Simulation summary

HgZn3O4 (space group Pmn21), Al substituting for Hg, 1 in 4 by PET-OMat-S (machine-learned potential) → substitution energy -5.73 eV
Ti4Pt3 (space group R-3), Mn substituting for Ti (site 2 of 3), 1 in 16 by HSE (remark: doubtful: the cells may be in different spin or electronic states, so their differences needn't come from the stated change) → substitution energy -0.99 eV